Calculated properties

compound, space group, case, functional, result
monoclinic La₂NiMnO₆, Cc, -, r2SCAN+U, average volume per atom 12 A^3/atom
tetragonal Ag₄O(NO₃)₂, P4̄n2, -, DFT-HSE06, average volume per atom 17 A^3/atom
rhombohedral CaNi₃GeO₈, R3̄m, -, DFT-r2SCAN, net magnetic moment μ 0.0 Bohr magnetons per atom
Hf2Mo3O10, P21/c, no spin, DFT-r2SCAN, ρ 7.93 g cm⁻³; cohesion energy 6.63 eV per atom; D(EF) 0.101 per eV per atom
tetragonal Rb₃RhO₂, P4₁2₁2, -, DFT-HSE06, computed Eg (direct) 3.05 eV
orthorhombic Mn₄Si₃, I222, -, DFT-r2SCAN, E_f -0.3 eV per atom
monoclinic MgVN₂, P2/c, -, DFT-r2SCAN, ρ 4.56 g cm⁻³; energy above the convex hull of competing phases 28 meV/atom; cohesion energy 5.17 eV per atom
LaFeGeSi, Cmcm, (061) surface, DFT-r2SCAN, specific surface energy 1.0 J m⁻²